DFT results

[r2SCAN+rVV10] Cr2OTeBr2 (Pmmn), at 1 GPa: net magnetic moment μ = 1.1 Bohr magnetons per atom
[rev-vdW-DF2] ZrNbMn4 (F-43m), spins tetrahedral (remark: doubtful: it includes the strain energy of another functional's geometry): ΔE vs. the calculation with initially parallel spins = 17.91 meV per Mn atom
[r2SCAN] Ta2Pt (I4/mmm): enthalpy of formation = -0.5 eV per atom
[PBEsol] Cu3Co4Ni5 (Pmm2), at 20 GPa: average DOS within approximately ±0.4 eV of the Fermi level = 1.246 states/eV per atom, electron spin polarization in an energy window around E_F = -58.30 %, maximum local spin moment = 1.605 Bohr magnetons
[PBEsol] ScBi (Pm-3m): computed energy band gap = 0.0 eV
[PBEsol] rhombohedral perovskite LaNiO3: enthalpy of formation = -2.3 eV per atom
[PBEsol] Sc2GeO4 (R-3m), at 4.5 GPa: electron effective mass = 0.58 m0
[PBEsol] Mg2C3 (Pnnm): computed energy band gap = 1.6 eV
[HSE06] Mg2AlSbN4 (Pmn2_1): computed energy band gap = 3.1 eV
[GLLB-SC] Y2Si2O7 (P2_1/m), +1% biaxial strain in the (001) plane: computed minimum direct band gap = 9.217 eV
[PET-OMat-S+D3(BJ) (machine-learned potential)] Mg2SiGeP2As2 (C2), C2 order with 67% unlike pairs: volume = 22 Å3/atom
[HSE06] SrAsH (R3m): absorption edge at α = 10 μm⁻¹ = 2.576 eV, reflectance (589 nm) = 22.45 %, index of refraction n for 589 nm light = 2.801, k at 589 nm = 0.000, index of refraction n for 193 nm light = 2.315, k at 193 nm = 1.456
[r2SCAN] V3Ag (Pm-3m): mass density = 7.564 g/cm3, ⟨d_NN⟩ = 2.725 Å, a-axis length = 3.854 Å, mean Ag-site bond distance (CN = 12) = 2.725 Å
[r2SCAN] Co3Al2 (P4/mmm): volume = 11 Å3/atom
[r2SCAN] CsGeTaS5 (P-1), +3.6% biaxial strain in the (001) plane: volume = 29 Å3/atom
[PBEsol+SOC] La3MnAlS7 (P6_3), no spin (remark: doubtful: it includes the strain energy of another functional's geometry): E − E_FM (FM-initialized reference) = 413.1 meV per Mn atom
[HSE06] Ni6CuAgGa4 (I4/mmm): computed energy band gap = 0.0 eV
[EV93] Mn12Si5 (R32): average DOS within approximately ±0.4 eV of the Fermi level = 0.972 states/eV per atom, electron spin polarization in an energy window around E_F = -6.35 %, maximum local spin moment = 2.828 Bohr magnetons
[LDA (VWN)] CdZn3O4 (R-3m): electron effective mass = 0.15 m0
[PBEsol] Au3In (Pmmn), +1.5% biaxial strain in the (001) plane: average DOS within approximately ±0.2 eV of the Fermi level = 0.327 states/eV per atom, average in-plane stress (tensile positive) = 1.693 GPa
[vdW-DF] Ba2Ca2SbBiS (I4mm) (remark: doubtful: it includes the strain energy of another functional's geometry): enthalpy of formation = -1.5 eV per atom
[MS-PBEl] Ti2Nb2WRu3 (P4mm), P4mm order with 33% unlike pairs (remark: doubtful: it includes the strain energy of another functional's geometry): ΔE relative to the P4mm ordered structure (17% unlike pairs) = -11.40 meV per atom
[LDA] AlInGa2PSb3 (P1): volume = 27 Å3/atom
[PBEsol] Hf2Ga3 (Cmcm): enthalpy of formation = -0.5 eV per atom
[MACE-MPA-0 (machine-learned potential)] Rh5Co (P4/mmm), -2% uniaxial strain along [001]: ΔE vs. the undeformed cell = 4.467 meV per atom, σ (uniaxial, tension positive) = -5.138 GPa
[HSE06] Mg4Pt2GaGe (P-6m2): average DOS within approximately ±0.2 eV of the Fermi level = 0.129 states/eV per atom
[TM] NiO (R-3m), -0.75% uniaxial strain along [1-100]: net magnetic moment μ = 0.0 Bohr magnetons per atom
[PBEsol] Fr4AgBr3 (Cmmm): k at 193 nm = 0.590
[N12] AgAl7 (Fm-3m): volume = 16 Å3/atom
[PBEsol] TiIrCuIn (F-43m): enthalpy of formation = -0.3 eV per atom
[OFR2] Ce2Se2BrCl (P-4m2): electron spin polarization in an energy window around E_F = 99.75 %, maximum local spin moment = 0.935 Bohr magnetons
[PBEsol] HfN (P6_3/mmc), -1.5% uniaxial strain along [0001]: average DOS within approximately ±0.2 eV of the Fermi level = 0.241 states/eV per atom, ΔE vs. the undeformed cell = 4.611 meV per atom, σ (uniaxial, tension positive) = -8.299 GPa